First-principles data

| crystal | space group | system | theory | remark | result |
|---|---|---|---|---|---|
| monoclinic RbKAuSb | P21/m | - | r²SCAN | doubtful | low-frequency dielectric constant 12 |
| PbGeSTe | Cm | - | r²SCAN | - | calculated minimum vertical band gap 0.848 eV |
| trigonal GaBNP | P3m1 | at 4 GPa | HSE | - | calculated minimum vertical band gap 1.540 eV |
| orthorhombic In4AlN4As | Imm2 | - | GGA-PBEsol | - | E_f -0.1 eV/atom |
| YInGe2O7 | C2 | - | HSE | - | calculated minimum vertical band gap 4.759 eV |
| orthorhombic ordered Hf0.75Ti0.25Ir | Imm2 | -1% biaxial strain in the (100) plane | MACE-MPA-0 (machine-learned potential) | - | energy relative to the unstrained structure 3.134 meV/atom; avg. in-plane stress (+ = tension) -2.845 GPa |
| tetragonal YTiMoIr2 | I-4m2 | - | GGA-PBEsol | - | D(E) averaged from about 0.2 eV below to about 0.2 eV above E_F 0.673 states/eV per atom; Voigt–Reuss–Hill shear modulus 56.18 GPa; Young's modulus (Voigt–Reuss–Hill average) 152.8 GPa; elastic tensor component C11 257.0 GPa; elastic tensor component C12 131.7 GPa; elastic tensor component C13 149.2 GPa |
| tetragonal SrAl2Te4 | I422 | - | r2SCAN-L | - | volume per atom 34 Å³ per atom |
| KInSe2 | P-3m1 | on the lattice of KScSe2 | r2SCAN+D3(BJ) | - | low-frequency dielectric constant 12 |
| NaBaSrO6I | F-43m | - | MACE-MPA-0 (machine-learned potential) | - | E_f -2.0 eV/atom |
| trigonal Mg3Zn3S5Se | P3m1 | - | GGA-PBEsol | - | directionally averaged hole effective mass (harmonic mean) 0.421 m_0; Voigt–Reuss–Hill shear modulus 22.74 GPa; Young's modulus (Voigt–Reuss–Hill average) 61.03 GPa; elastic tensor component C11 98.28 GPa; elastic tensor component C12 51.52 GPa |
| TiPdCoGa | F-43m | - | HSE | doubtful: the cell is unstable against strain in DFT | bulk modulus K 163 GPa |